Crystal	Space group	Case	Theory	Remark	Substitution energy [eV]
intermetallic Ti2TaAl5	P4/mmm	W-on-Ta substitution, 1 in 4	DFT (PBE)	doubtful: it includes the strain energy of another functional's geometry	0.6
KNaMg2As2	Pmm2	Si substituting for As (site 2 of 2), under -1.5% of biaxial strain in the (100) plane, 1 in 8	DFT (PBEsol)	-	2.4
InGaSe2	P3m1	Fe substituting for Ga (site 1 of 2), 1 in 8	r2SCAN+D3(BJ)	doubtful	1.6
WMo3S2Se6	Cm	Cr substituting for Mo (site 1 of 3), 1 in 6	r2SCAN+rVV10	doubtful: it includes the strain energy of another functional's geometry	1.1
HInO2	Pmn21	F substituting for O (4-fold site), 1 in 16	PW91	doubtful: it includes the strain energy of another functional's geometry	-0.3
In5GaN6	Pmm2	Se substituting for N (site 2 of 4), 1 in 12	SevenNet-0 (machine-learned potential)	-	0.3
lead bismuth telluride (Pb2Bi2Te5)	P-3m1	Al-on-Pb substitution, 1 in 8	DFT (r2SCAN)	doubtful: it includes the strain energy of another functional's geometry	0.3
ruthenium iridium oxide (RuIrO4)	Cmmm	P-on-O substitution (next to 2 Ir and 1 Ru), under -1.5% of biaxial strain in the (100) plane ({110} on the underlying tetragonal axes), 1 in 16	DFT (r2SCAN)	doubtful: it includes the strain energy of another functional's geometry	3.1